First-principles data

At the DFT-PBE level, MnPdTe (space group F-43m) shows a ρ_calc of 7.58 g/cc, an energy relative to competing phases of 86 meV per atom, a cohesive energy Ec of 3.53 eV atom⁻¹ and a density of states at the Fermi level of 0.06 per eV per atom.

At the r2SCAN+rVV10 level, BaAl2Te4 (space group P4/nbm) shows a ρ_calc of 4.75 g/cc, an energy relative to competing phases of -69 meV per atom and a cohesive energy Ec of 3.88 eV atom⁻¹.

According to r2SCAN+U, Cs₃Co₂O₅ (space group P2₁/m) has a ρ_calc of 4.78 g/cc and an energy relative to competing phases of 24 meV per atom.

At the PBE+U level, Na₅Co₂F₁₂ (space group P1) shows a ρ_calc of 3.02 g/cc.

At the r2SCAN+U level, Cs₄Co₃FeO₈ (space group Cm) shows a ρ_calc of 4.77 g/cc and an energy relative to competing phases of 8 meV per atom.

According to DFT-r2SCAN, Ba₂BiAcO₆ (space group C2/m) has a ρ_calc of 7.57 g/cc, an energy relative to competing phases of -42 meV per atom and a cohesive energy Ec of 5.25 eV atom⁻¹.

At the DFT-PBE level, ScNiC₂ (space group P4/nmm) shows a ρ_calc of 5.13 g/cc, an energy relative to competing phases of 44 meV per atom, a cohesive energy Ec of 6.44 eV atom⁻¹ and a density of states at the Fermi level of 0.47 per eV per atom.

According to r2SCAN+rVV10, CsBaBiSnTe5 (space group Cmc21) has a ρ_calc of 5.74 g/cc, an energy relative to competing phases of 25 meV per atom and a cohesive energy Ec of 3.25 eV atom⁻¹.

According to DFT-PBE, cesium hexafluorostannate (space group P3̄m1) has a ρ_calc of 4.40 g/cc, an energy relative to competing phases of -93 meV per atom and a cohesive energy Ec of 4.04 eV atom⁻¹.

At the DFT-PBE level, Cr2WN4 (space group Fd-3m) shows a ρ_calc of 7.74 g/cc, an energy relative to competing phases of 65 meV per atom and a cohesive energy Ec of 5.78 eV atom⁻¹.

According to DFT-r2SCAN, Heusler Co₂MnGe has a ρ_calc of 8.87 g/cc, a cohesive energy Ec of 4.41 eV atom⁻¹ and a density of states at the Fermi level of 0.311 per eV per atom.

According to r2SCAN+rVV10, LiTlSnF₆ (space group P312) has a ρ_calc of 5.03 g/cc, an energy relative to competing phases of 46 meV per atom and a cohesive energy Ec of 4.13 eV atom⁻¹.